orthorhombic ordered Mg0.5Zn0.5Pb3S3Se (Imm2, No. 44) by SevenNet-0 (machine-learned potential) (remark: doubtful: the cell and its end members may not have kept one structure) → ΔE_mix vs. Amm2 MgPb3S3Se and Amm2 ZnPb3S3Se -0.971 meV per atom